| Compound | Space group | Theory | Result |
|---|---|---|---|
| Mn2H2I7 | P1 | r2SCAN+U+rVV10 | avg. Bader charge (Mn) 1.21 e; avg. Bader charge (H) -0.01 e; avg. Bader charge (I) -0.34 e |
| Zn2GeS4 | I-42m | DFT-r2SCAN | avg. Bader charge (Zn) 0.97 e; avg. Bader charge (Ge) 1.44 e; avg. Bader charge (S) -0.84 e |
| TiFePd4 | Cmmm | DFT-r2SCAN | avg. Bader charge (Ti) 1.53 e; avg. Bader charge (Fe) 0.41 e; avg. Bader charge (Pd) -0.49 e |
| La2AuSn2 | C2/m | DFT-r2SCAN | avg. Bader charge (La) 1.39 e; avg. Bader charge (Au) -1.23 e; avg. Bader charge (Sn) -0.77 e |
| lithium hexafluorotantalate | R-3 | DFT-r2SCAN | avg. Bader charge (Li) 0.93 e; avg. Bader charge (Ta) 3.31 e; avg. Bader charge (F) -0.71 e |
| BaLaF5 | C2/c | DFT-r2SCAN | avg. Bader charge (Ba) 1.74 e; avg. Bader charge (La) 2.36 e; avg. Bader charge (F) -0.82 e |
| Mg14GaSn | P4/mmm | DFT-r2SCAN | avg. Bader charge (Mg) 0.51 e; avg. Bader charge (Ga) -3.56 e; avg. Bader charge (Sn) -3.52 e |
| Ba2GeBr6 | P21/c | r2SCAN+rVV10 | avg. Bader charge (Ba) 1.58 e; avg. Bader charge (Ge) 0.97 e; avg. Bader charge (Br) -0.69 e |
| La2PtGa5 | Cmcm | DFT-r2SCAN | avg. Bader charge (La) 1.55 e; avg. Bader charge (Pt) -1.49 e; avg. Bader charge (Ga) -0.32 e |
| YPd2Ga3 | P6/mmm | DFT-r2SCAN | avg. Bader charge (Y) 1.75 e; avg. Bader charge (Pd) -0.86 e; avg. Bader charge (Ga) -0.01 e |
| Pr2ReC2 | Pnma | DFT-r2SCAN | avg. Bader charge (Pr) 1.51 e; avg. Bader charge (Re) 0.19 e; avg. Bader charge (C) -1.61 e |
| La3CoTe | Pnma | r2SCAN+rVV10 | avg. Bader charge (La) 1.06 e; avg. Bader charge (Co) -1.76 e; avg. Bader charge (Te) -1.43 e |